Calculated properties

* SbSe$_{2}$ (C2/m, No. 12), (2 0 $\bar{1}$) surface, Se termination above Se and Sb, from the bulk band edges: HSE06 conduction band minimum below the vacuum level 4.21 eV
* Sr2P6O17 (P21), Cl on O's site, site 2a at 0.46 0.52 0.56: HSE06 (+/-) transition level above the valence band 4.32 eV, (+/-) transition level below the conduction band 3.17 eV
* ordered Hf$_{0.5}$Zr$_{0.5}$O$_{2}$ (Pc, No. 7), complex of a Ta dopant on a Hf site and an Y dopant on a Hf site, ordered alloy: PBE0 (+/0) donor level above the valence band 0.79 eV, (0/-) acceptor level above the valence band 5.22 eV
* ordered CdTe$_{0.875}$Se$_{0.125}$ (F$\bar{4}$3m, No. 216), F dopant on a Se site: DD-RSH-CAM (+/-) transition level above the valence band 1.49 eV, (+/-) transition level below the conduction band 0.30 eV
* perovskite SrHfS3 (Pnma), interstitial Sr, in the growth that favours it most: r2SCAN with HSE06 band edges (remark: further charges may be stable) formation energy (E$_{F}$ = E$_{g}$/2) 1.28 eV
* HfMn$_{2}$ (P6$_{3}$/mmc, No. 194), (10$\bar{1}$1) surface, half a layer of Mn termination above 2 Mn: r2SCAN surface energy per unit area 2.29 J/m^2
* tetragonal SrTiO$_{3}$, La dopant on a Sr site: HSE06 (remark: further charges may be stable; By its imaginary polar vibration the perfect crystal would distort at 0 K, and these numbers are for the undistorted form) (+/0) donor level above the valence band 3.39 eV, (+/0) donor level below the conduction band 0.00 eV
* ZrMnSi (Pnma, No. 62), (1 0 1) surface, ZrSi termination above Zr: r2SCAN mean of the two principal surface stresses (tension positive) 1.2 N/m
* Si, complex of substitutional B and substitutional Se: HSE06 (remark: shallow levels aren't counted) most positive stable charge state 1 e, most negative stable charge state 0 e
* ordered Bi$_{2}$Se$_{1.5}$S$_{1.5}$ (Pmc2$_{1}$, No. 26), S interstitial: r2SCAN+rVV10 with HSE06 band edges (remark: further charges may be stable) (0/2-) transition level above the valence band 1.35 eV, (0/2-) transition level below the conduction band 0.33 eV
* P$_{2}$N$_{6}$H$_{10}$S (P2$_{1}$/c, No. 14), F dopant on a S site: r2SCAN+rVV10 with HSE06 band edges (+/-) transition level above the valence band 2.94 eV, (+/-) transition level below the conduction band 2.71 eV
* SrBiMnFeO6 (R3), (11-20) surface, ending in O over O and O, from the bulk band edges: HSE06 ionization potential 6.96 eV